Computed values

vdW-DF-cx predicts that RhSi (rhodium silicide) (space group #14) (under biaxial strain of -0.5% in the (100) plane) (remark: doubtful) has an electronic DOS in a window of about ±0.2 eV centered on the Fermi energy of 0.089 states/eV per atom. vdW-DF-cx predicts that Ti4CN2 (space group #139) has an electronic DOS in a window of about ±0.2 eV centered on the Fermi energy of 0.601 states/eV per atom.